Computed values

## Mg3LaY2Ir3 in Amm2, (010) surface, 18.8 Å film
vdW-DF-C09 results
remark: doubtful: it includes the strain energy of another functional's geometry
surface energy σ: 1.67 J/m^2

## GaAlP2 in Cm
LDA results
hole effective mass (harmonic mean over directions): 0.267 m_e

## Pt4Pd3 in Immm, (010) slab, d_slab = 9.8 Å
PBEsol results
electronic DOS in a window of about ±0.2 eV centered on the Fermi energy: 1.853 states/eV per atom

## MoWS2Se2 in P2/m
LDA results
remark: doubtful
effective mass of electrons: 0.65 m_e

## LaFe2Si, (11-20)-oriented film, ≈8-Å-thick layer, indices in the ordered crystal's lattice basis
HSE12s results
net spin moment: 1.28 μB per atom

## LaRhSn2 in P2_1/m
PBEsol results
average volume per atom: 23.0 A^3/atom

## Hf2Se3 in P2_1/m, neutral vacancy on the Se sublattice (5-fold site), in the selenium-rich limit, using a cell of 30 atoms
PBEsol results
remark: doubtful: it relaxed to a cell whose proportions differ from the given one's by over 8%
formation energy: 4.13 eV

## LaPdSn in P-62m, (10-10) slab, d_slab = 19.7 Å
rev-vdW-DF2 results
remark: doubtful: it includes the strain energy of another functional's geometry
surface energy σ: 1.20 J/m^2

## rock-salt SnTe in Fm-3m, Se on the Sn site, site fraction 1/16
LDA results
remark: doubtful: it includes the strain energy of another functional's geometry
substitution energy: 1.34 eV

## TaSnS2Se2 in P-3m1, N on the S site, site fraction 1/8
OFR2 results
electronic DOS in a window of about ±0.4 eV centered on the Fermi energy: 0.369 states/eV per atom

## ZnRu15Si16 in Fm-3m
TM results
electronic DOS in a window of about ±0.4 eV centered on the Fermi energy: 0.217 states/eV per atom

## BaSr2Pd2 in Cmc21, (110) surface, 13.2 Å film
r2SCAN+D3(BJ)-ATM results
surface energy σ: 0.73 J/m^2